First-principles data

DFT (r2SCAN) gives the neutral point defect Ba_i in BaFeO6I [P312] (supercell size: 27 atoms) (remark: not the ground state) a largest displacement of a host atom of 0.469 angstrom.

DFT (r2SCAN) predicts that the neutral point defect Cu_i in Ga6NP5 [C222] (supercell size: 24 atoms) has a largest displacement of a host atom of 0.094 angstrom.

DFT (PBEsol) gives the neutral point defect V_O (site 2 of 4) in YLuGe2O7 [C2] (supercell size: 33 atoms) a largest displacement of a host atom of 1.209 angstrom.

DFT (r2SCAN) gives the neutral point defect C_i in Co4NiCu [R3] (supercell size: 24 atoms) a largest displacement of a host atom of 0.128 angstrom.

DFT (r2SCAN) predicts that the neutral point defect Li_i in BeCdGe2As4 [I-4] (supercell size: 32 atoms) has a largest displacement of a host atom of 0.144 angstrom.

DFT (r2SCAN) predicts that the neutral point defect O_i in In8P5Sb3 [Pm] (supercell size: 32 atoms) has a largest displacement of a host atom of 0.561 angstrom.

DFT (r2SCAN) gives the neutral point defect O_i in Zr4C2SbAs [P-6m2] (supercell size: 32 atoms) a largest displacement of a host atom of 0.323 angstrom.

DFT (r2SCAN) gives a neutral Li interstitial in Sr2YAsO6 [R-3] (30-atom cell) a largest displacement of a host atom of 0.422 angstrom.